Calculated properties

formula; system; theory; remark; result
slab of Si(110) whose top-layer atoms are each capped with one H; etch step (*Si)(*SiH)2Si(NH2) + HF(g) → (*Si)(*SiH)SiF(NH2) + *SiH2 (HF breaking the Si-Si chain bond), 1.25 nm² cell; rev-vdW-DF2//r²SCAN+rVV10; r2SCAN+rVV10 missed its lab check on barriers; "ΔE‡ relative to the adsorbed reactants 1.93 eV; E(TS) − E(separated reactants) 1.41 eV; activation energy of the reverse reaction 1.42 eV"
amorphous Si3N4 terminated with 4.3 F atoms and 4.3 NH groups per nm²; etch step F2(g) → F (on a further H) + F (on a further Si), with the surface's N-Si and Si-N and N-H and Si-N parted, which frees HF, with the surface's N-Si, N-Si and N-N formed (the first reaction of F2 near the Si-N back bond (to *NH) of (*N)2(*NH)SiF), at a site with one Si that starts bonded to F at 1.59, N at 1.69, N at 1.80 and N at 1.84 Å, 1.16 nm² cell; r²SCAN+rVV10; "this method missed its lab check on barriers; another bond may react more easily; its edge-sharing tetrahedra may be unusually reactive; no saddle was found; one patch of a glass that a learned potential made; one site of one small amorphous model; the surface is metastable, as it has a lower form"; forward barrier from the starting geometry of the path 0.00 eV